Calculated properties

| crystal | space group | system | method | remark | result |
|---|---|---|---|---|---|
| W5NbRh2 | P-4m2, #115 | - | r2SCAN | - | DOS within ~0.2 eV of EF 1.084 states/eV per atom |
| Pt2InZn | Pmmm, #47 | - | SCAN | doubtful | Fermi-surface average of vF 10.31 10⁵ m/s |
| Rb4KH5 | R-3m, #166 | -3% (0001) biaxial strain | r2SCAN | - | strain perpendicular to the (0001) plane 1.867 % |
| SrGa4O7 | C2/c, #15 | uniaxial strain ∥ [001]: -0.8% | MACE-MPA-0+D3(BJ) (machine-learned potential) | - | minimum optical phonon frequency ω_min at the Γ point (imaginary modes negative) 67.00 cm⁻¹ |
| InAsO4 | I-4, #82 | - | r2SCAN | - | cell volume per atom 18.9 A^3/atom |
| PtAl3 | P-3m1, #164 | constrained to the CuAl3 lattice | HSE06 | - | computed Eg 0.00 eV |
| K3BrCl2F6 | C2/m, #12 | - | HSE06 | - | average electron effective mass 1.05 m0 |
| K2PbSe2O8 | R-3m, #166 | -1.6% (11-20) biaxial strain | r2SCAN | without LO-TO splitting | top zone-centre optical mode 904 cm⁻¹ |
| GaPS2Se2 | C2, #5 | - | PET-OMat-S+D3(BJ) (machine-learned potential) | - | G_VRH 18.65 GPa; Young's modulus (Voigt–Reuss–Hill average) 46.81 GPa; Poisson's ratio (Hill) 0.255; polycrystalline P-wave velocity 3.859 km/s; S-wave velocity of the polycrystalline material 2.213 km/s; Debye temperature from elastic constants 255.7 K |
| MgTiAu2Si2 | P-6m2 | on the lattice of MgScAu2Si2 | r2SCAN+D3(BJ)-ATM | - | net spin moment 0.05 μB per atom |
| CaLiScIn | F-43m, #216 | - | SevenNet-l3i5 (machine-learned potential) | - | cell volume per atom 25.0 A^3/atom |
| Li3MoO3F3 | R3, #146 | +1% (0001) biaxial strain | HSE06+BSE | - | binding energy of the first direct exciton 2.992 eV; lowest dipole-allowed exciton energy 4.060 eV; n_BSE(589 nm) 1.795 |